When CsSbO3 in R-3 is calculated with HSE06+D3, the calculated direct band gap is 4.79 eV and the ρ is 5.55 g/cm^3.

When B1 YTe is calculated with DFT (PBE), the ρ is 6.13 g/cm^3, the energy above the lowest-energy combination of other phases is 38 meV atom⁻¹, the atomization energy per atom is 4.62 eV per atom and the DOS(E_F) is 0.61 per eV per atom.

We ran r2SCAN+rVV10 on Cs3Er2Cl9 in R-3c and found that its ρ is 4.06 g/cm^3 and its energy above the lowest-energy combination of other phases is -9 meV atom⁻¹.

When TlPbLaF6 in P-6 is calculated with DFT (r2SCAN), the heat of formation is -3.3 eV per atom.

When RbCu4Sn2 in R-3m is calculated with DFT (r2SCAN), the net magnetic moment μ is 0.0 μB per atom.

When SnO(SO4) in C2/c is calculated with DFT (r2SCAN), the net magnetic moment μ is 0.0 μB per atom.

When a H interstitial (H_i) in LiSr2Cu3Se4 in P21/m is calculated with r2SCAN+rVV10, against HSE06's band edges, the defect donor level below the conduction band edge is 1.56 eV, the E_A − E_V is 0.97 eV and the depth of the defect's deepest level from the nearer band edge is 0.91 eV.

When the (121) surface of Zr3Cu4Ge4 in Immm is calculated with DFT (r2SCAN), the r2SCAN-calculated energy of nondissociative adsorption of NH3 is -1.30 eV.

We ran r2SCAN+rVV10 on B2 TiBe and found that its average volume per atom is 12 Å³ per atom.

We ran RPBE on the (100) surface of Mn3SnC in Pm-3m (remark: on the Mn2C side of (100), nearest to Mn) and found that its activation barrier E_a for dissociating gaseous H2 on the surface, calculated with the RPBE functional is 0.24 eV and its RPBE energy of H2 fragments coadsorbed on neighboring sites is -0.40 eV.

We ran mBJ on KTeF5 in P4/nmm and found that its calculated E_g^dir − E_g (mBJ) is 0.00 eV.

We ran r2SCAN+rVV10 on CsLaBe4N4 in P4/mcc and found that its net magnetic moment μ is 0.0 μB per atom.